AlN (P63mc) (wurtzite structure, in shear on (10-10) along [0001], other stresses relaxed) was studied in DFT (r2SCAN), where its true shear stress (at 1.4% shear strain) equals 1.74 GPa, its true shear stress (at 3.5% shear strain) equals 4.34 GPa, its true shear stress (at 7% shear strain) equals 8.63 GPa, its true shear stress (at 10.5% shear strain) equals 12.8 GPa, its true shear stress (at 14% shear strain) equals 16.9 GPa and its true shear stress (at 17.5% shear strain) equals 20.7 GPa.
the reaction MoCl* + H* → Mo* + HCl* on Mo(111) was studied in harmonic transition-state theory on r2SCAN+rVV10//rev-vdW-DF2 (remark: the same calculation in rev-vdW-DF2 missed its lab check on barriers; freeing the products takes more than this barrier; the saddle is mainly another motion than the bond's breaking; a reactant or product has no intact minimum), where its log10 of the forward rate constant in s⁻¹ (200 °C, per site at unit coverages) equals -16.1, its log10 of the forward rate constant in s⁻¹ (300 °C, per site at unit coverages) equals -10.8 and its log10 of the forward rate constant in s⁻¹ (400 °C, per site at unit coverages) equals -7.0.
A Ga atom (neighbours O at 1.84, 1.87, 1.91 and 1.93 Å; nearest metal Ga at 2.94 Å; 1.76 Å from the defect) at an O vacancy (charge +1; the missing O was bonded to 3 Ga; nearest metals Ga at 1.7 Å, Ga at 1.8 Å, Ga at 2.1 Å, Ga at 3.1 Å and Ga at 3.1 Å) in amorphous Ga2O3 (a-Ga2O3) was studied in LAK on r2SCAN geometries (remark: not checked against measurements; a learned potential made the glass; the isotropic part lacks core polarization; this form is never the stable one in HSE06), where its isotropic ⁶⁹Ga hyperfine coupling equals 232 MHz, its principal ⁶⁹Ga hyperfine value (smallest in size) equals 219 MHz, its principal ⁶⁹Ga hyperfine value (middle in size) equals 219 MHz and its principal ⁶⁹Ga hyperfine value (largest in size) equals 257 MHz.
A Si atom (bonded to 2 Ge at 2.40 Å and 1 Si at 2.40 Å; 0.0 Å from the defect's centre; 0.3 Å into the Si0.75Ge0.25 from the Si0.75Ge0.25/SiO2 interface at the channel's lower face) at a Si dangling bond (backed by two Ge and one Si) (charge -1; 0.3 Å into the Si0.75Ge0.25 from the Si0.75Ge0.25/SiO2 interface at the channel's lower face) in a stack of HfO2/SiO2 on s-Si0.75Ge0.25(001) (pseudomorphic to Si) was studied in PBEsol ΔSCF on HSE06 geometries (remark: atoms' shifts narrowly missed their lab check; one small model of the interface; the alloy is an ordered stand-in; the frozen core made Si's shifts 12% too large in test molecules), where its core-level Si 2p binding-energy shift (relative to the same atom without the defect) equals -1.11 eV, its initial-state part of the Si 2p shift (relative to the same atom without the defect) equals -0.90 eV and its final-state (screening) part of the Si 2p shift (relative to the same atom without the defect) equals -0.21 eV.
Within LAK, Nb2SnC MAX phase (remark: not checked against measurements) is found to have a Fermi surface area summed over both spins of 26.0 Å⁻², a mean Fermi velocity of 7.22 ×10⁵ m/s and a density of states at the Fermi level of 0.393 states/(eV atom).
gaseous CuH(dmap) (name: (1-dimethylamino-2-propoxo)hydridocopper) was studied in B2GP-PLYP-D3(BJ)//ωB97X-D3(BJ) (remark: not checked against measurements), where its vertical ionization energy equals 8.59 eV, its adiabatic ionization energy (the cation is rearranged) equals 4.61 eV and its adiabatic electron affinity equals 2.32 eV.
The reaction Zn* + 2 F* + Al(CH3)3(g) → Zn vacancy + ZnF(CH3)(g) + AlF(CH3)2(g) at a top Zn atom (originally bonded to 4 F and 1 O) on fluorinated wurtzite ZnO(10-10), with 11.9 F per nm² (1.34 nm² cell) was studied in HSE06-D3(BJ)//r2SCAN+rVV10 (remark: r2SCAN+rVV10 missed its lab check on which materials etch; the surface is metastable, as it has a lower form), where its overall reaction energy per atom removed equals 1.10 eV.
The reaction [C4H12NSi]* + Ru(tmm)(CO)3 → [C4H12NSi]Ru(tmm)(CO)2* + CO (Ru(tmm)(CO)3 = tricarbonyl(trimethylenemethane)ruthenium) at a full inhibitor layer of bis(dimethylamino)dimethylsilane (bound by SiMe2(NMe2)2 + H* → SiC4H12N* + C2H7N; 1.4 per nm²) on Cu2O(100) with bridging OH at an areal density of 5.6/nm², standing in for copper's native oxide (10 Pa gas pressure, 1.43 nm² cell) was studied in transition-state theory on HSE06-D3(BJ)//r2SCAN+rVV10 (remark: not checked against measurements; an unconfirmed saddle; with estimated vibrations), where its log10 of the net rate per site in s⁻¹, ignoring competing reactions (150 °C) equals -20.6, its log10 of the net rate per site in s⁻¹, ignoring competing reactions (250 °C) equals -17.0 and its log10 of the net rate per site in s⁻¹, ignoring competing reactions (350 °C) equals -14.4.
A free-standing 0.42 nm diameter [111] nanowire of Mo3Al (Pm-3n) (8 atoms per repeat, as Al2Mo6, 300 K, current along the wire) was studied in RPBE on rescaled r2SCAN geometries (remark: not checked against measurements; partly reconstructed from the ideal cut; functionals differ widely on its moments; its moments gain little, and may vanish with more k-points), where its ballistic conductance equals 0.786 G₀, its ballistic conductance per cross-sectional area equals 0.424 ×10¹⁵ S/m², its ratio to the bulk's ballistic conductance per area equals 0.844, its ratio to the bulk's conductivity (at the same constant relaxation time) equals 0.558 and its share of the ballistic conductance in the better-conducting spin channel equals 98 %.
Within B2GP-PLYP-D3(BJ)//ωB97X-D3(BJ), gaseous FeOF2 (name: difluorooxoiron) (remark: not checked against measurements) is found to have an anion vertical detachment energy of 4.49 eV.
the gas-phase reaction Al(CH2CHCH2)(N(CH3)2)2 → AlH(CH2CHCH2)(N(CH3)2) + CH3NCH2 was studied in PBE0-D3(BJ) (remark: the same calculation in ωB97M-V missed its lab check on main-group barriers; the saddle lies below the separated products), where its activation enthalpy at 298 K (one step) equals 162.7 kJ/mol and its activation entropy at 298 K and 1 bar (one step) equals -4 J/(mol K).
Within r2SCAN+rVV10, an O atom (in CO; bonded to C) of reacted COS (split into CO (on Ru) and S (on Ru)) on adsorbate-free Ru (0001) facet (0.99 nm⁻² coverage) (remark: other products may be lower) is found to have a bond length O-C of 1.15 Å and a height above the adsorbate-free surface's top heavy atom of 3.1 Å.
Within ωB97M-V//ωB97X-D3(BJ), gaseous GaCl2(NEtMe) (name: dichloro(ethylmethylamido)gallium) is found to have a N 2p share of the orbital emptied by vertical ionization of 69 %, a H 1s share of the orbital emptied by vertical ionization of 13 %, a C 2p share of the orbital emptied by vertical ionization of 8 %, a Ga 4p share of the orbital emptied by vertical ionization of 4 % and a root-mean-square radius of the orbital emptied by vertical ionization of 1.6 Å.
Within DFT (r2SCAN), a free-standing 1.36 nm thick (110) film of MoSi2 (I4/mmm) (6 ML, T = 300 K, I ∥ [1-1-1]) (remark: not checked against measurements) is found to have a ballistic conductance per width of 5.04 G₀/nm, a ballistic conductance per cross-sectional area of 0.287 ×10¹⁵ S/m², a ratio to the bulk's ballistic conductance per area of 2.12 and a ratio to the bulk's conductivity (at the same constant relaxation time) of 1.32.
Ca2InN (Cmcm) (r²SCAN meta-GGA geometry, axes labelled b, c, a from longest to shortest) was studied in r2SCAN with spin–orbit coupling, where its product ρλ of resistivity and mean free path (constant mean free path, along a) equals 17.7 ×10⁻¹⁶ Ω m², its product ρλ of resistivity and mean free path (constant mean free path, along b) equals 519 ×10⁻¹⁶ Ω m², its product ρλ of resistivity and mean free path (constant mean free path, along c) equals 37.1 ×10⁻¹⁶ Ω m² and its product ρλ of resistivity and mean free path (constant mean free path, from the conductivity's mean over directions) equals 35.2 ×10⁻¹⁶ Ω m².
the surface reaction cyclo[CH(SiH3)CHCHCHCH](ads) → cyclo[CH(SiH2)CHCHCHCH](ads) + H(ads) on MnP-type RhSi(011) (Si termination, b < a < c setting) was studied in RPBE//rev-vdW-DF2 (remark: a pose with a barely broken bond is lower; the barrier may be too low, as DFT didn't follow the whole path; it probably has a faster way to split), where its activation barrier from the adsorbed reactant equals 0.14 eV.
the gas-phase electron-impact dissociative ionization e + SiH2BrI → SiH2Br⁺ + I + 2e was studied in PBE0-D3(BJ)//ωB97X-D3(BJ) (remark: not checked against measurements), where its thermochemical threshold energy at 0 K equals 10.98 eV.
The reaction O-H* + MoO2Cl2 → O-MoO2Cl* + HCl at a full inhibitor layer of bis(dimethylamino)dimethylsilane (bound by SiMe2(NMe2)2 + H* → SiC4H12N* + C2H7N; 2.0 per nm²) on β-Si3N4(0001) with 6.0 OH/nm² and 6.0 NH/nm² (in-plane cell area 1.50 nm²) was studied in HSE06-D3(BJ)//r2SCAN+rVV10 (remark: not checked against measurements; an unconfirmed saddle; the slab has a lower form), where its transition-state energy (relative to the separated reactants) equals 1.00 eV and its activation barrier (from the adsorbed state) equals 1.67 eV.
The band of the antisymmetric Si-O stretch of O bonded to two Si (one mode per cell) at the reacting site before the step O-H* + O-SiCl3* → (O)2SiCl2* + HCl (earlier: SiCl4 binds at O-H and loses Cl as HCl) on OH-terminated amorphous SiO2 (4.1 OH nm⁻²) (1.5 nm² per periodic cell) was studied in DFT-PBEsol (remark: not checked against measurements; one small patch, and a learned potential made the glass; rough, from few k-points), where its infrared intensity (per cell, summed over both in-plane directions) equals 270 km/mol.
the surface reaction RhO2_ads → RhO_ads + O_ads on single-crystal Rh(111) was studied in r2SCAN+rVV10//rev-vdW-DF2 (remark: the same calculation in rev-vdW-DF2 missed its lab check; the slab's lower magnetic state isn't used), where its activation barrier from the adsorbed reactant equals 0.22 eV.
Within rev-vdW-DF2, an ordered monolayer of the phosphonic acid C10H6F17O3P (R-PO(OH)2 → RPO3H* + ½ H2, R = 1H,1H,2H,2H-perfluorodecyl) on Au(111) (clean surface) (surface density 3.43 molecules per nm², 1 in each cell) (remark: not checked against measurements; without the herringbone reconstruction) is found to have a reaction energy per molecule (from the uncoated surface and the gas, negative if favourable) of -1.04 eV, a reaction energy per area (from the uncoated surface and the gas, negative if favourable) of -3.6 eV/nm² and a work function of the uncoated surface of 5.46 eV.
Within r2SCAN+rVV10, the reaction B-N + HF → B-F + H-N of one molecule with one B-N bond in amorphous SiBCN with 8% H (modelled as Si28B24N54C8H10) (at one 1.44 Å bond picked for a low transition state, with the attacked B bonded to 3 N, and the leaving N to 1 H, 1 B and 1 Si at angles of 116° and 118° to the bond) (remark: not checked against measurements; the glass is a bond-switching model; this glass's gap and easiest reactions may be those of defects) is found to have an energy of the molecule beside the bond before it reacts (relative to the free gas and the empty glass) of -0.69 eV.
gaseous Hf(OMe) (name: methoxohafnium) was studied in ωB97M-V without VV10//ωB97X-D3(BJ) (remark: not checked against measurements), where its mean static electronic polarizability equals 16.2 Å³.
Within r2SCAN+rVV10, Re on B's site in free-standing monolayer h-BN (remark: depends on the cell's size; a lower bound, as the guest's own compounds aren't counted; not checked against measurements) is found to have a formation energy when neutral (B-rich, with Re from hcp Re) of 8.90 eV and a formation energy when neutral (N-rich, with Re from hcp Re) of 6.21 eV.